DFT results

Compound; Case; Theory; Remark; Gibbs energy barrier at 25 °C (largest rise from the reactants or any minimum reached first) [kJ/mol]
F⁻-induced rupture of the Si–Si bond in the model silicon cluster Si(SiH₃)₂(OH)-SiH₃ in water with NH₄⁺ present; 3 further explicit waters, etchant at 1 mol/L, its parts already together, an alternative to the lowest path found, direct path with no adduct; LC-ωPBE-D3(BJ)/SMD//B3LYP-D4; "this method missed its lab check; rough, as a constrained structure stands in for a saddle"; 93.4